| formula | space group | method | result | expt. |
|---|---|---|---|---|
| palladium tetrafluoride | P4$_1$2$_1$2 | r2SCAN | ρ 4.53 g cm⁻³; energy above the lowest-energy combination of other phases 31 meV per atom; cohesive energy (E$_{coh}$) 2.85 eV/atom | - |
| KCd(NO$_2$)$_3$ | R3 | r2SCAN | ρ 3.20 g cm⁻³; energy above the lowest-energy combination of other phases 112 meV per atom; cohesive energy (E$_{coh}$) 3.73 eV/atom | - |
| Tl$_3$SbS$_3$ | R3m | r2SCAN+rVV10 | ρ 7.06 g cm⁻³; energy above the lowest-energy combination of other phases 55 meV per atom; cohesive energy (E$_{coh}$) 3.10 eV/atom | - |
| KPt$_3$AlO$_8$ | R$\bar{3}$m | r2SCAN | ρ 6.44 g cm⁻³; cohesive energy (E$_{coh}$) 4.72 eV/atom | - |
| barium selenite | P2$_1$3 | PBE | ρ 4.38 g cm⁻³; cohesive energy (E$_{coh}$) 4.63 eV/atom | - |
| rubidium pentafluoroaluminate | P4/mmm | r2SCAN | ρ 3.37 g cm⁻³; energy above the lowest-energy combination of other phases -13 meV per atom; cohesive energy (E$_{coh}$) 4.70 eV/atom | - |
| Mg$_6$Ni$_2$Sn | Immm | r2SCAN | ρ 3.69 g cm⁻³; energy above the lowest-energy combination of other phases 58 meV per atom; cohesive energy (E$_{coh}$) 2.65 eV/atom; density of states at the Fermi energy 0.41 per eV per atom | - |
| Mg$_3$TeS$_2$ | Cc | r2SCAN+rVV10 | ρ 2.85 g cm⁻³; cohesive energy (E$_{coh}$) 3.76 eV/atom | - |
| Li$_2$CaHfF$_8$ | I$\bar{4}$ | PBE | ρ 4.49 g cm⁻³; energy above the lowest-energy combination of other phases 1 meV per atom; cohesive energy (E$_{coh}$) 5.30 eV/atom | - |
| BaSc2O4 | C2/c | r2SCAN | ρ 4.94 g cm⁻³; energy above the lowest-energy combination of other phases -1 meV per atom; cohesive energy (E$_{coh}$) 6.67 eV/atom | - |
| HfGeTe4 | Cmc21 | PBE | ρ 6.58 g cm⁻³; energy above the lowest-energy combination of other phases -7 meV per atom; cohesive energy (E$_{coh}$) 3.76 eV/atom | density 7.35 g/cm³ (orthorhombic, 113 K, X-ray density) |
| BaHB$_2$O$_4$(OH) | P1 | r2SCAN | ρ 3.73 g cm⁻³; energy above the lowest-energy combination of other phases 84 meV per atom; cohesive energy (E$_{coh}$) 5.62 eV/atom | BaHB2O4(OH) (phase not stated): density 3.3 g/cm³ (298 K) |